Simulation summary

## H$_2$* → 2 H* on CH$_2$CHCH$_2$-precovered Mo(110) (2.7 CH$_2$CHCH$_2$/nm²), lateral cell area: 1.12 nm²
harmonic transition-state theory on optB88-vdW//rev-vdW-DF2 results
remark: the same calculation in rev-vdW-DF2 missed its lab check on clean surfaces' barriers
log10 of the forward rate coefficient in s⁻¹ at 200 °C: 13.0
log10 of the forward rate coefficient in s⁻¹ at 300 °C: 13.1
log10 of the forward rate coefficient in s⁻¹ at 400 °C: 13.0
log10 of the backward rate constant in site⁻¹ s⁻¹ at 300 °C and unit coverages: 4.9
log10 of the reactive sticking coefficient at 300 °C, neglecting site blocking by the layer: 0.0

## dissociation of BOC(CH$_3$)(CHC(CH$_3$)(O))* into acac* and B* on Ru(10$\bar{1}$5), acac: acetylacetonate
harmonic transition-state theory on rev-vdW-DF2 results
remark: this method missed its lab check on barriers
log10 of the forward rate coefficient in s⁻¹ at 200 °C: 4.4
log10 of the forward rate coefficient in s⁻¹ at 300 °C: 5.9
log10 of the forward rate coefficient in s⁻¹ at 400 °C: 6.9
log10 of the backward rate constant in site⁻¹ s⁻¹ at 300 °C and unit coverages: 6.4